First-principles data

With r2SCAN, we obtain for BiTiWO<sub>6</sub> (space group F-43m) a smallest principal value of ħω_p of 4.05 eV, an intermediate principal plasma energy normalized to the largest of 1, an integrated solar absorptance A<sub>sol</sub> of an optically flat surface of 58 %, a daylight transmittance at a film thickness of 10 nm of 93 %, a localised surface plasmon Q factor (−ε<sub>1</sub>/ε<sub>2</sub>) for 633 nm light of 0.00 and an optical reflectivity at a wavelength of 633 nm of 2 %.

Calculations on CaTaN<sub>2</sub> (space group Fd-3m) with r2SCAN yield a smallest principal value of ħω_p of 4.28 eV, an intermediate principal plasma energy normalized to the largest of 1, an integrated solar absorptance A<sub>sol</sub> of an optically flat surface of 50 %, a daylight transmittance at a film thickness of 10 nm of 78 %, a localised surface plasmon Q factor (−ε<sub>1</sub>/ε<sub>2</sub>) for 633 nm light of 1.06 and an optical reflectivity at a wavelength of 633 nm of 54 %.